Q: What does HSE06 give for a Sb<sub>Te</sub> center (next to 3 Re) in Re<sub>3</sub>S<sub>4</sub>TaTe<sub>4</sub> [R3m] (1 in 16)?
A: The density of states within about 0.4 eV of the Fermi level is 0.287 states/eV per atom.

Task: estimate the r2SCAN+D3(BJ) result for a Se<sub>Te</sub> center (site 3 of 8) in HfPtTe<sub>8</sub>Zr<sub>2</sub> [P3m1] (1 in 32).
Answer: substitution energy -0.70 eV

Q: What does PET-MAD-S 1.6 (machine-learned potential) give for Mo<sub>3</sub>Nb<sub>2</sub>Ta [Amm2]?
A: The volume is 16.8 Å³ per atom.

Task: estimate the HISS result for a sheet of HfZrS2Te2 [Cm] (1 layer).
Answer: electron affinity 4.85 eV

Task: estimate the mBEEF result for a (11-20)-oriented B<sub>2</sub>Ga<sub>2</sub>InP<sub>5</sub> surface [R3m] (7.3 Å film).
Answer: electron affinity 4.50 eV

Q: What does LDA give for a neutral S-on-Se antisite (S_Se) in Pb4SSeTe2 [Pm] (32-atom cell, from the pure elements) (remark: doubtful: it includes the strain energy of another functional's geometry)?
A: The defect formation energy is -0.01 eV.

Task: estimate the SevenNet-0 (machine-learned potential) result for Mg<sub>3</sub>MnO<sub>4</sub> [I4/mmm] (remark: not the ground state; without LO-TO splitting).
Answer: top optical phonon 419 cm⁻¹

Task: estimate the PBEsol result for a (010)-oriented CN<sub>2</sub>Ti<sub>3</sub> surface [Cmcm] (12.7 Å film).
Answer: surface energy 1.70 J/m²

Task: estimate the r2SCAN result for a (10-11)-oriented alpha-B surface [R-3m] (4.0 Å film).
Answer: ionization potential 5.28 eV

Q: What does MACE-MPA-0 (machine-learned potential) give for BaIrNiSi<sub>2</sub> [I-4m2]?
A: The energy of formation is -0.62 eV per atom.

Task: estimate the r2SCAN result for the (10-10) surface of Ag3AuSe2 [R32] (4.2 Å film) (remark: doubtful: it includes the strain energy of another functional's geometry).
Answer: surface energy 0.23 J/m²

Task: estimate the LDA result for a Cu<sub>Pt</sub>[0] center in Al<sub>2</sub>CuPt<sub>2</sub>Ru [P-4m2] (24-atom cell, from the pure elements) (remark: doubtful: it includes the strain energy of another functional's geometry).
Answer: defect formation energy 1.54 eV